First-principles data

At the r2SCAN level, A15 V3Au ((001) plane strained biaxially by -1.2%) shows an energy relative to the unstrained structure of 5.646 meV/atom and a mean in-plane normal stress in the tension-positive convention of -5.447 GPa.
According to PBEsol, Mg9CdIn2 (P-3m1) has a lowest optical phonon frequency at Γ (imaginary shown as negative) of 69.04 cm⁻¹.